Relaxed structures from a DFT study of these cases:
- Cl on Si's site in RhSi (Pnma)
- off-center Cl on Rh's site in RhSi (Pnma)
- an added Cl atom in RhSi (Pnma)

They can include metastable forms and reference structures, such as a clean host or a free molecule. Learned potentials proposed many of the starting structures, and made any amorphous part.

A periodic cell (ClRh96Si96), relaxed in r2SCAN:
193
Lattice="-11.0899 9.2842 0 11.0899 9.2842 0 0 -9.2842 -12.7443" pbc="T T T"
Si 1.763 -6.956 -12.386
Si -3.793 -3.878 -12.358
Si 1.751 -3.853 -12.37
Si -9.312 -0.774 -12.374
Si 1.757 -0.774 -12.38
Si 7.303 -0.774 -12.437
Si -3.793 2.331 -12.358
Si 1.751 2.305 -12.37
Si 7.303 2.307 -12.403
Si -3.787 5.43 -12.403
Si 1.763 5.409 -12.386
Si -3.802 -0.774 -12.344
Rh 0.013 -5.431 -11.46
Rh -5.531 -2.349 -11.462
Rh 5.552 -2.298 -11.481
Rh -5.531 0.801 -11.462
Rh 5.552 0.75 -11.481
Rh 5.552 3.826 -11.468
Rh -5.538 3.911 -11.468
Rh 0.013 3.883 -11.46
Rh 0.017 6.97 -11.479
Rh 0.017 10.051 -11.479
Rh 0 -2.309 -11.408
Rh 0 0.761 -11.408
Rh -2.766 -5.464 -10.864
Rh 2.784 -5.404 -10.859
Rh 8.328 0.748 -10.885
Rh -8.299 0.783 -10.858
Rh -2.766 3.916 -10.864
Rh 2.784 3.856 -10.859
Rh -2.762 6.989 -10.885
Rh 2.791 6.954 -10.858
Rh -2.766 -2.328 -10.806
Rh 2.768 -2.311 -10.836
Rh -2.766 0.781 -10.806
Rh 2.768 0.764 -10.836
Si -6.57 -0.774 -9.999
Si -1.019 -3.905 -9.944
Si -1.031 -0.774 -9.872
Si 4.498 -0.774 -9.929
Si -6.561 2.35 -9.941
Si 4.504 2.287 -9.941
Si 10.068 2.29 -9.943
Si -1.019 2.357 -9.944
Si -6.586 5.449 -9.941
Si -1.022 5.446 -9.943
Si 4.529 5.387 -9.941
Si -1.015 8.511 -9.943
Si 1.026 -5.474 -9.231
Si -4.528 -2.386 -9.199
Si 6.556 0.741 -9.232
Si -4.528 0.839 -9.199
Si 6.526 3.779 -9.232
Si 1.026 3.927 -9.231
Si -4.564 3.958 -9.232
Si -4.533 6.996 -9.232
Si 1.035 6.98 -9.222
Si 1.035 10.041 -9.222
Si 1 -2.344 -9.146
Si 1 0.797 -9.146
Rh 2.738 -0.774 -8.255
Rh 8.303 2.235 -8.287
Rh -8.329 2.336 -8.291
Rh 2.752 2.333 -8.274
Rh -2.813 2.519 -8.329
Rh 8.277 5.218 -8.329
Rh -8.338 5.404 -8.274
Rh 2.761 5.401 -8.291
Rh -2.787 5.502 -8.287
Rh -2.783 8.511 -8.284
Rh 2.778 8.511 -8.279
Rh -2.715 -0.774 -8.199
Rh -5.606 -0.774 -7.824
Rh 0.003 -4.007 -7.659
Rh 5.517 -0.774 -7.674
Rh 5.523 2.256 -7.681
Rh -5.566 2.397 -7.681
Rh 0.003 2.46 -7.659
Rh 5.523 5.34 -7.681
Rh -5.567 5.481 -7.681
Rh -0.003 5.479 -7.671
Rh 0.006 8.511 -7.672
Rh -0.003 11.543 -7.671
Rh -0.013 -0.774 -7.585
Si -1.741 -2.636 -6.925
Si -1.741 1.088 -6.925
Si 3.776 6.912 -6.753
Si 3.776 10.109 -6.753
Si 3.769 0.775 -6.736
Si 9.355 3.736 -6.729
Si -7.295 3.882 -6.744
Si 3.795 3.854 -6.744
Si -1.735 4.001 -6.729
Si -7.321 6.962 -6.736
Si -1.737 7.001 -6.725
Si -1.737 10.02 -6.725
Cl -4.279 -0.774 -5.989
Si 1.78 -0.774 -5.963
Si 7.281 2.253 -6.029
Si 1.773 2.362 -6.014
Si -3.79 2.465 -6.038
Si 7.3 5.272 -6.038
Si -9.317 5.375 -6.014
Si 1.766 5.427 -6.017
Si -3.809 5.484 -6.029
Si -3.812 8.511 -6.019
Si 1.789 8.511 -6.018
Si 1.766 11.594 -6.017
Si -1.605 -0.774 -5.654
Rh 0.032 -2.439 -5.066
Rh 0.032 0.892 -5.066
Rh -5.509 1.026 -5.068
Rh 5.559 3.796 -5.09
Rh -5.531 3.941 -5.09
Rh 0.023 3.955 -5.072
Rh 5.581 6.711 -5.068
Rh -5.548 6.973 -5.083
Rh 0.025 6.994 -5.075
Rh -5.548 10.048 -5.083
Rh 0.025 10.027 -5.075
Rh 0.023 13.066 -5.072
Rh 2.776 0.802 -4.465
Rh -2.661 0.989 -4.459
Rh 8.337 3.757 -4.48
Rh -8.303 3.86 -4.47
Rh 2.787 3.877 -4.47
Rh -2.753 3.979 -4.48
Rh 8.429 6.748 -4.459
Rh -8.314 6.934 -4.465
Rh -2.763 6.995 -4.466
Rh 2.802 6.964 -4.488
Rh -2.763 10.026 -4.466
Rh 2.802 10.057 -4.488
Si 4.569 8.511 -3.636
Si 4.523 2.303 -3.53
Si -1.003 2.432 -3.527
Si 4.511 5.346 -3.526
Si -6.567 5.434 -3.53
Si -1.01 5.474 -3.522
Si -6.581 8.511 -3.542
Si -1.017 8.511 -3.522
Si -1.01 11.547 -3.522
Si 4.511 11.675 -3.526
Si -1.003 14.589 -3.527
Si -0.906 -0.774 -3.418
Si 1.039 0.817 -2.784
Si 6.574 3.834 -2.816
Si -4.516 3.903 -2.816
Si 1.032 3.917 -2.808
Si -10.051 6.919 -2.784
Si 6.596 6.929 -2.827
Si -4.532 6.976 -2.81
Si 1.044 6.986 -2.819
Si -4.532 10.045 -2.81
Si 1.044 10.035 -2.819
Si 6.596 10.092 -2.827
Si 1.032 13.104 -2.808
Rh 8.322 8.511 -1.964
Rh 2.766 2.345 -1.891
Rh -2.775 2.385 -1.897
Rh 2.762 5.431 -1.895
Rh -2.78 5.457 -1.876
Rh -8.33 8.511 -1.894
Rh -2.783 8.511 -1.867
Rh 2.787 8.511 -1.916
Rh -2.78 11.564 -1.876
Rh 2.762 11.59 -1.895
Rh -2.775 14.636 -1.897
Rh 2.766 14.677 -1.891
Rh 0.005 -0.774 -1.264
Rh -0.003 2.378 -1.29
Rh -5.554 5.418 -1.282
Rh 5.538 5.41 -1.304
Rh -0.009 5.463 -1.269
Rh -5.558 8.511 -1.274
Rh -0.003 8.511 -1.266
Rh 5.556 8.511 -1.347
Rh -5.554 11.603 -1.282
Rh -0.009 11.559 -1.269
Rh 5.538 11.611 -1.304
Rh -0.003 14.643 -1.29
Si -1.754 3.898 -0.356
Si 3.79 3.882 -0.365
Si -7.297 6.956 -0.375
Si 3.795 6.974 -0.373
Si 3.795 10.047 -0.373
Si -7.297 10.065 -0.375
Si 9.341 10.078 -0.404
Si -1.754 13.123 -0.356
Si 3.79 13.139 -0.365
Si -1.749 16.227 -0.404
Si -1.755 6.978 -0.323
Si -1.755 10.043 -0.323

A periodic cell (ClRh96Si96), relaxed in r2SCAN:
193
Lattice="-11.0899 9.2842 0 11.0899 9.2842 0 0 -9.2842 -12.7443" pbc="T T T"
Si 1.769 -6.972 -12.399
Si -3.795 -3.871 -12.374
Si 1.749 -3.872 -12.367
Si -9.3 -0.774 -12.384
Si -3.799 -0.774 -12.364
Si -3.795 2.323 -12.374
Si 1.749 2.324 -12.367
Si 7.277 2.317 -12.382
Si -3.813 5.42 -12.382
Si 1.769 5.424 -12.399
Si 1.745 -0.774 -12.348
Si 7.231 -0.774 -12.286
Rh 0.015 -5.455 -11.478
Rh -5.527 -2.322 -11.466
Rh -5.527 0.774 -11.466
Rh -5.537 3.874 -11.465
Rh 0.015 3.908 -11.478
Rh 5.553 3.863 -11.465
Rh 0.003 -2.331 -11.42
Rh 5.534 -2.323 -11.448
Rh 0.003 0.783 -11.42
Rh 5.534 0.776 -11.448
Rh 0.02 6.962 -11.445
Rh 0.02 10.059 -11.445
Rh -2.765 -5.444 -10.866
Rh 2.79 -5.437 -10.864
Rh -8.291 0.766 -10.874
Rh -2.765 3.896 -10.866
Rh 2.79 3.89 -10.864
Rh 2.799 6.971 -10.874
Rh -2.758 -2.335 -10.832
Rh 2.765 -2.334 -10.825
Rh -2.758 0.787 -10.832
Rh 2.765 0.787 -10.825
Rh 8.318 0.779 -10.828
Rh -2.772 6.958 -10.828
Si -1.009 -3.916 -9.947
Si -6.53 -0.774 -9.927
Si -1.01 -0.774 -9.916
Si 4.485 -0.774 -9.911
Si -6.546 2.314 -9.938
Si 4.512 2.326 -9.929
Si 10.065 2.304 -9.923
Si -1.009 2.369 -9.947
Si -6.578 5.411 -9.929
Si -1.025 5.433 -9.923
Si 4.544 5.422 -9.938
Si -1.03 8.511 -9.922
Si 1.037 -5.502 -9.238
Si -4.504 -2.335 -9.187
Si -4.504 0.787 -9.187
Si 6.533 0.761 -9.19
Si 6.542 3.821 -9.222
Si -4.548 3.916 -9.222
Si 1.037 3.954 -9.238
Si -4.557 6.976 -9.19
Si 1.04 6.992 -9.22
Si 1.04 10.03 -9.22
Si 0.999 -2.364 -9.145
Si 0.999 0.816 -9.145
Rh -2.75 -0.774 -8.267
Rh -8.312 2.272 -8.289
Rh 8.3 2.258 -8.265
Rh 2.764 2.382 -8.284
Rh -2.79 2.491 -8.314
Rh 8.3 5.246 -8.314
Rh -8.326 5.355 -8.284
Rh -2.79 5.479 -8.265
Rh 2.778 5.465 -8.289
Rh -2.8 8.511 -8.267
Rh 2.786 8.511 -8.284
Rh 2.718 -0.774 -8.25
Rh 0.002 -4.039 -7.707
Rh -5.517 -0.774 -7.667
Rh 5.499 -0.774 -7.66
Rh -5.545 2.339 -7.677
Rh 5.525 2.311 -7.666
Rh 0.002 2.492 -7.707
Rh -5.565 5.426 -7.666
Rh 5.545 5.398 -7.677
Rh -0.002 5.494 -7.674
Rh -0.006 8.511 -7.663
Rh -0.002 11.527 -7.674
Rh -0.028 -0.774 -7.578
Si -1.745 -2.507 -6.939
Si -1.745 0.959 -6.939
Si 3.761 0.791 -6.756
Si -7.271 3.824 -6.754
Si 3.818 3.913 -6.754
Si -7.329 6.946 -6.756
Si 9.354 3.768 -6.723
Si -1.736 3.969 -6.723
Si -1.753 6.993 -6.715
Si 3.832 6.981 -6.74
Si -1.753 10.028 -6.715
Si 3.832 10.041 -6.74
Si 1.825 2.461 -6.067
Si -9.265 5.276 -6.067
Si -3.753 -0.774 -5.99
Si 7.28 2.281 -6.007
Si -3.799 2.413 -6.05
Si 7.291 5.324 -6.05
Si -3.81 5.456 -6.007
Si 1.778 5.476 -6.032
Si -3.826 8.511 -6.008
Si 1.773 8.511 -6.023
Si 1.778 11.545 -6.032
Si 1.745 -0.774 -5.927
Si -1.082 -0.774 -5.323
Rh 0.078 -2.698 -5.189
Rh 0.078 1.151 -5.189
Rh -5.524 3.864 -5.09
Rh 5.566 3.873 -5.09
Rh 0.037 4.026 -5.077
Rh -5.55 6.962 -5.092
Rh 0.019 6.999 -5.069
Rh 5.587 6.978 -5.086
Rh 0.019 10.022 -5.069
Rh 5.587 10.044 -5.086
Rh -5.55 10.059 -5.092
Rh 0.037 12.996 -5.077
Rh -2.709 0.964 -4.611
Rh 8.38 6.773 -4.611
Rh 2.785 0.857 -4.503
Rh -8.284 3.79 -4.476
Rh 8.335 3.797 -4.467
Rh -2.755 3.94 -4.467
Rh 2.806 3.947 -4.476
Rh -8.304 6.88 -4.503
Rh -2.77 6.992 -4.46
Rh 2.803 6.989 -4.475
Rh -2.77 10.029 -4.46
Rh 2.803 10.032 -4.475
Si 4.537 2.34 -3.556
Si -6.553 5.397 -3.556
Si 4.542 5.431 -3.554
Si -6.605 8.511 -3.584
Si 4.542 11.59 -3.554
Si -1.005 2.449 -3.536
Si -1.026 5.477 -3.514
Si -1.027 8.511 -3.512
Si 4.547 8.511 -3.545
Si -1.026 11.544 -3.514
Si -1.005 14.572 -3.536
Cl -1.201 -0.774 -3.082
Si 1.072 0.869 -2.851
Si -10.018 6.867 -2.851
Si -4.522 3.872 -2.817
Si 1.036 3.921 -2.811
Si 6.568 3.865 -2.817
Si 6.563 6.943 -2.84
Si -4.549 6.97 -2.824
Si 1.035 6.983 -2.806
Si 1.035 10.038 -2.806
Si -4.549 10.051 -2.824
Si 6.563 10.078 -2.84
Si 1.036 13.1 -2.811
Rh -2.796 2.307 -1.911
Rh 2.767 2.353 -1.912
Rh -2.789 5.442 -1.881
Rh 2.767 5.443 -1.892
Rh -8.365 8.511 -1.947
Rh -2.797 8.511 -1.873
Rh 2.759 8.511 -1.885
Rh -2.789 11.579 -1.881
Rh 2.767 11.578 -1.892
Rh -2.796 14.714 -1.911
Rh 2.767 14.668 -1.912
Rh 8.179 8.511 -1.684
Rh -0.018 2.317 -1.298
Rh -5.559 5.408 -1.294
Rh -0.012 5.442 -1.27
Rh 5.531 5.422 -1.292
Rh -5.576 8.511 -1.297
Rh -0.015 8.511 -1.259
Rh 5.505 8.511 -1.286
Rh -5.559 11.613 -1.294
Rh -0.012 11.579 -1.27
Rh 5.531 11.599 -1.292
Rh -0.018 14.704 -1.298
Rh 0 -0.774 -1.17
Si -1.763 3.883 -0.374
Si 3.792 3.885 -0.371
Si -7.293 6.961 -0.395
Si -7.293 10.06 -0.395
Si -1.763 13.138 -0.374
Si 3.792 13.136 -0.371
Si -1.758 6.974 -0.339
Si 3.776 6.969 -0.346
Si -1.758 10.047 -0.339
Si 3.776 10.052 -0.346
Si 9.337 10.142 -0.293
Si -1.753 16.163 -0.293
